DFT results

monoclinic TaBiBa2O6, Ru_Bi, 1 out of 4 | DFT (PBEsol) | computed energy separation between the highest filled and lowest empty states 0.000 eV
monoclinic Al2In5As4Sb3 [Cm] | r2SCAN+SOC | computed energy separation between the highest filled and lowest empty states 0.119 eV
monoclinic In4NPAs2 [Pm] | hybrid DFT (HSE06) | computed energy separation between the highest filled and lowest empty states 0.062 eV
H2NiC2N4 [Pnnm], Ga substituting for Ni, 1 in 4 | hybrid DFT (HSE06) | computed energy separation between the highest filled and lowest empty states 1.069 eV | total magnetization of the cell 5 μB | largest local magnetic moment (spin contribution) 1.703 μB
cubic palladium diselenide [Pa-3], Ca_Pd, 1 out of 8 | hybrid DFT (HSE06) | computed energy separation between the highest filled and lowest empty states 0.000 eV
trigonal Zn4Cd4S5Te3 [P3m1], Cl_S (site 5 of 5), 1 out of 15 | DFT (LDA) | computed energy separation between the highest filled and lowest empty states 0.000 eV
rhombohedral TaSr3LiO6 [R-3c], neutral V_Ta, 44 atoms/cell | revM11 | computed energy separation between the highest filled and lowest empty states 5.647 eV | total magnetization of the cell 5 μB | largest local magnetic moment (spin contribution) 0.652 μB
monoclinic Al3Ga6As5TeSb3 [Cm], closely spaced impurity pair | DFT (PBEsol) | computed energy separation between the highest filled and lowest empty states 0.000 eV